Q: What does HSE06 give for Be2Hg2Se3Te (R3m)?
A: The volume is 24.3 Å³/atom.

Q: What does PET-OMat-S+D3(BJ) (machine-learned potential) give for Na3WO3F3 (R3)?
A: The elastic constant C44 is 27.57 GPa, the Poisson's ratio (Hill average) is 0.282, the longitudinal speed of sound in a polycrystal is 4.399 km/s, the transverse speed of sound in a polycrystal is 2.424 km/s and the elastic Debye temperature is 337.4 K.

Task: estimate the HSE06 result for Hf₂Ti₂Ru (R3̄m).
Answer: calculated band gap 0.00 eV

Q: What does PBEsol give for LaAu₂Ge₂ (I4/mmm)?
A: The resistivity at 300 K is 24.1 μΩ cm.